Calculated properties

compound, space group, case, functional, calculated band gap of the unfaulted crystal [eV]
InAs, "P6_3mc, no. 186", "I2-type BSF on (0001), periodic images 50 Å apart", HSE06 on r²SCAN geometries, 0.395